We ran r2SCAN meta-GGA on a neutral F vacancy (5-fold site) in Fr2CuF5 (P4/mmm) (32-atom cell, from the pure elements) and found that its formation energy is 1.51 eV.
When a Br substitutional on Se (BrSe) (6-fold site) in Nb3Se4 (P63/m) (substituted fraction x = 1/24) is calculated with GGA-PBEsol, the average DOS within approximately ±0.4 eV of the Fermi level is 0.392 states/eV per atom.
When a Li substitutional on Cu (LiCu) (site 3 of 4) in ordered Mg0.75Zn0.25Cu2 (Cm) (substituted fraction x = 1/24) is calculated with HSE06 hybrid DFT (remark: doubtful: it includes the strain energy of another functional's geometry), the substitution energy E_sub is 0.15 eV.
When a P substitutional on S (PS) in SnS2 (tin disulfide) (C2/m) (substituted fraction x = 1/24) is calculated with DFT-LDA, the net spin magnetic moment per cell is 1 μ_B and the max. atomic spin moment m_s is 0.816 μ_B.
We ran r2SCAN meta-GGA on a Ge substitutional on Sb (GeSb) in CSb2Sc2Y2 (I4/mmm) (substituted fraction x = 1/10) and found that its unit-cell parameter a is 4.482 angstrom, its cell length c is 15.63 angstrom, its average of the 9 shortest interatomic distances from the doping site is 3.066 angstrom and its relative change in volume per atom is -0.757 %.
When Co2Si3(0001) (P-3m1) (film thickness 13.9 Å) is calculated with DFT-LDA (remark: doubtful: it includes the strain energy of another functional's geometry), the surface energy σ is 1.82 J/m2.
When ordered In0.5Al0.5Sb0.5As0.5(11-20) (P3m1) (film thickness 17.3 Å) is calculated with HSE06 hybrid DFT, the average nearest-neighbor distance is 2.549 angstrom, the slab thickness d between the centres of the outermost atoms is 15.74 angstrom and the minimum interatomic distance is 2.404 angstrom.
When a Cl substitutional on B (ClB) in IrB (iridium monoboride) (P-6m2) (substituted fraction x = 1/18) is calculated with TM, the average DOS within approximately ±0.4 eV of the Fermi level is 0.327 states/eV per atom.
When Fe2GaNi (P4/mmm) is calculated with GGA-PBEsol, the C13 is 147.3 GPa, the C33 is 286.3 GPa, the C44 is 104.1 GPa, the max. atomic spin moment m_s is 2.350 μ_B and the Poisson's ratio ν_H in the Hill approximation is 0.368.
When the (001) surface of Au5Ag6Cu (Immm) (18.1 Å film) is calculated with GGA-PBEsol, the average DOS within approximately ±0.2 eV of the Fermi level is 0.276 states/eV per atom.
We ran r2SCAN meta-GGA on HfSn3Ti3Zr2 (Amm2) and found that its cell volume per atom is 20.7 Å³/atom.
We ran r2SCAN meta-GGA on ordered Mg0.25Zn0.75S0.5Se0.5 (P3m1) and found that its calculated largest gap near E_F is 1.969 eV and its calculated highest occupied to lowest unoccupied eigenvalue gap is 1.969 eV.
When Br2Cl4K2Zr (I4/m) is calculated with r2SCAN meta-GGA (remark: doubtful), the hole conductivity effective mass (directional harmonic mean) is 2.181 m_e.
When BiInO3 (Pnma) is calculated with HSE06 hybrid DFT, the calculated band gap is 3.65 eV.
We ran r2SCAN+SOC on a neutral Bi monovacancy (VBi) (10-fold site) in Bi2Rh2Y (Pmmn) (calculated in a cell of 30 atoms) and found that its average DOS within approximately ±0.4 eV of the Fermi level is 0.562 states/eV per atom.
We ran r2SCAN meta-GGA on a Se substitutional on O (SeO) (4-fold site) in La2Ni2O5 (C2/c) (substituted fraction x = 1/20) and found that its net spin magnetic moment per cell is 8 μ_B and its max. atomic spin moment m_s is 1.592 μ_B.
We ran r2SCAN+rVV10 on a 2D sheet of BaF12V2 (P1) (thickness 1 layer) and found that its energy of cleavage is 0.16 J/m2.
When an As substitutional on S (AsS) (site 2 of 2) in a sheet of ordered MoSSe0.5Te0.5 (doped with 25% arsenic) is calculated with GGA-PBEsol (remark: doubtful), the work function Φ is 4.90 eV.
We ran PET-OMat-S (machine-learned potential) on V substituting for Ti in TiIr3 (P63/mmc) (1 in 6) and found that its substitution energy E_sub is 0.67 eV.
We ran r2SCAN meta-GGA on Ti4Pt4AlInSb2 (I-4) and found that its strong-absorption onset (α = 10 μm⁻¹) is 1.547 eV, its reflectivity at 589 nm is 55.99 %, its index of refraction at 589 nm is 4.780, its extinction coefficient k at 589 nm is 3.168, its index of refraction at 193 nm is 1.660 and its extinction coefficient k at 193 nm is 2.391.
When Ga2InP2Sb(010) (Imm2) (film thickness 4.1 Å) is calculated with PET-MAD-S 1.6+D3(BJ) (machine-learned potential), the surface energy σ is 0.65 J/m2.
When NTaTi3 (Pm-3m) is calculated with r2SCAN meta-GGA, the average DOS within approximately ±0.4 eV of the Fermi level is 0.591 states/eV per atom.
We ran r2SCAN meta-GGA on a Zn substitutional on Au (ZnAu) in AuBa2Ge3Pd4 (P-4m2) (substituted fraction x = 1/4) and found that its average DOS within approximately ±0.4 eV of the Fermi level is 0.501 states/eV per atom.
When ordered SnCd0.5Hg0.5Se2 (Pm) is calculated with HSE06+D3, the ρ is 5.836 g/cm^3, the average nearest-neighbor distance is 2.657 angstrom, the average distance from Hg to its 4 nearest neighbors is 2.650 angstrom and the average distance from Cd to its 4 nearest neighbors is 2.656 angstrom.